DFT results

formula  symmetry  method  result
ZrRh$_{6}$Ge$_{3}$P  P$\bar{6}$m2  r²SCAN  shear modulus μ 85.0 GPa; modulus of elasticity 226 GPa; transverse contraction ratio 0.33; mass density 9.83 g/cm³; K 218 GPa; universal anisotropy index A^U 0.06
TiCuZn$_{2}$  P4/mmm  r²SCAN  mean Bader basin volume V$_{Bader}$ of Ti 12.1 Å^3; mean Bader basin volume V$_{Bader}$ of Cu 12.9 Å^3; mean Bader basin volume V$_{Bader}$ of Zn 15.3 Å^3
Ba$_{4}$Pt$_{3}$Ga  Pmm2  r²SCAN  resistivity–mean free path product along the worst axis 65.5 ×10⁻¹⁶ Ω m²
VSbO$_{2}$F$_{6}$  P$\bar{1}$  r2SCAN+rVV10  elastic stiffness constant C$_{11}$ 31.5 GPa; elastic stiffness constant C$_{12}$ 10.1 GPa; elastic stiffness constant C$_{13}$ 8.0 GPa; elastic stiffness constant C$_{22}$ 41.4 GPa; elastic stiffness constant C$_{23}$ 1.3 GPa; elastic stiffness constant C$_{33}$ 49.4 GPa